Computed values

According to rVV10, As₂Se₃ (P3̄m1) (remark: without LO-TO splitting) has a highest phonon wavenumber at q = 0 (without LO–TO splitting) of 234 cm-1.